Calculated properties

Formula; Symmetry; System; Functional; Remark; Result
HfSnSe2Te2; Pm; -; r2SCAN+D3(BJ); -; lowest optical phonon at the zone centre (negative if imaginary) 50.56 cm⁻¹
trigonal ZrVBr6; P-31m; -; r2SCAN+D3(BJ); -; volume 30 Å³ per atom
tetragonal BaCuGaSn2; I4mm; on the lattice of BaPtGaSn2; r²SCAN; -; "density of states within about 0.2 eV of the Fermi level 0.332 states/eV per atom; Drude plasma energy (mean over directions) 5.292 eV; Drude plasma energy (in the basal plane) 5.932 eV; Drude plasma energy (along c) 3.695 eV; resistivity times mean free path, ρλ (mean over directions) 16.37 10⁻¹⁶ Ω m²; resistivity times mean free path, ρλ (in the basal plane) 13.47 10⁻¹⁶ Ω m²"
monoclinic PbZn3TeSSe2; Cm; -; r²SCAN; doubtful: the cell and its end members may not have kept one structure; energy of mixing from PbZn3S2Se2 and PbZn3Te2Se2 in the Cmm2 structure -8.245 meV/atom
MgYAuGa; F-43m; -; r²SCAN; -; "lattice constant a 6.879 Å; density 7.753 g/cm³; mean distance to the nearest neighbour 2.979 Å; shortest distance from Y to its first shell of neighbours 2.979 Å; longest distance from Y to its first shell of neighbours 2.979 Å"
trigonal La2CCl2; P-3m1; -; r2SCAN+D3(BJ); -; electron effective mass 0.60 electron masses
hexagonal ScAlCO; P63mc; +1.6% uniaxial strain along [1-100], other dimensions held; r²SCAN; -; "mean distance to the nearest neighbour 1.956 Å; shortest distance from C to its first shell of neighbours 2.045 Å; longest distance from C to its first shell of neighbours 2.061 Å"
hexagonal SrCaNCl; P63mc; -; HSE06; -; calculated band gap 3.3 eV
Sr2Au3Ge; R-3m; -; MACE-MPA-0 (machine-learned potential); -; volume 23 Å³ per atom
tetragonal Ga2AsBi; I-42d; -; r2SCAN+D4; doubtful: it includes the strain energy of another functional's geometry; formation energy -0.2 eV per atom
tetragonal Nb2Al; I4/mmm; on the lattice of Nb2In; PBEsol; without LO-TO splitting; highest zone-center phonon 247 cm⁻¹
trigonal LiInTe2; P-3m1; -; SOGGA11-X; -; volume 28 Å³ per atom